Computed values

crystal & space group & system & functional & computed smallest valence-to-conduction band gap at the same k-point [eV] \\
\hline
Bi₂ScSbS₆ & P1 & ε = +2.4% along [001], all other strain components zero & r²SCAN & 2.103 \\